Ca2CuGa3Al4 in P-4m2, neutral Ga vacancy (5-fold site), 30-atom cell by HSE06 → electronic density of states near the Fermi level (within about 0.4 eV) 0.274 states/eV per atom
ordered LaYAl0.5Ga1.5 in P-4m2, No. 115 by PBEsol → electronic density of states near the Fermi level (within about 0.4 eV) 0.519 states/eV per atom, LaYAl2–LaYGa2 mixing energy (Fm-3m endmembers as reference) 5.310 meV/atom
CoIr3 in Pm-3m by LDA → electronic density of states near the Fermi level (within about 0.4 eV) 1.431 states/eV per atom
ZrIr2Pd in P4/mmm, neutral Pd-on-Zr antisite, 32-atom cell by r2SCAN-L → electronic density of states near the Fermi level (within about 0.4 eV) 0.875 states/eV per atom